revTPSS predicts that NiMgZn2 [P4/mmm] (remark: doubtful) has an average vF of 6.947 10⁵ m/s.